DFT results

When Pb substituting for In in Mg2RuIn in P63/mmc (1 in 8) is calculated with r2SCAN+rVV10, the substitution energy is 0.40 eV. When orthorhombic MoCoGe(001) surface in Pnma (6.9 Å film) is calculated with r2SCAN, the surface energy per unit area is 2.38 J/m². We ran r2SCAN+rVV10+SOC on orthorhombic YGeBi in Cmcm (remark: doubtful: it includes the strain energy of another functional's geometry) and found that its formation enthalpy is -0.68 eV per atom. We ran HSE06 on neutral antisite In on the As sublattice (site 3 of 3) in monoclinic InGa5As3Sb3 in Pm (24-atom cell, from the pure elements) (remark: doubtful: it includes the strain energy of another functional's geometry) and found that its defect formation energy is 2.12 eV. We ran r2SCAN on a neutral vacancy on the Si sublattice (site 4 of 6) in monoclinic ordered Sn0.1Ge0.3Si0.6 in Cm (30-atom cell) and found that its mean outward relaxation of the nearest neighbours around the defect is -0.192 Å and its maximum displacement of a host atom from its unrelaxed position is 0.250 Å. We ran HSE06 on orthorhombic CrRu3(001) surface in Pmmn (9.2 Å film) and found that its density of states within about 0.2 eV of the Fermi energy is 0.682 states/eV per atom. When rhombohedral Pt3Ni4 in R3m is calculated with MEAM (force field), the elastic stiffness constant C44 is 68.58 GPa, the polycrystalline Poisson's ratio ν (Hill average) is 0.350, the vL (polycrystal) is 4.681 km s⁻¹, the polycrystalline shear wave velocity is 2.250 km s⁻¹ and the Debye temperature from elastic constants is 320.4 K. When Sn-site As in hexagonal ZrCuSn in P-6m2 (1 in 12) is calculated with SOGGA (remark: doubtful: it includes the strain energy of another functional's geometry), the substitution energy is -0.22 eV.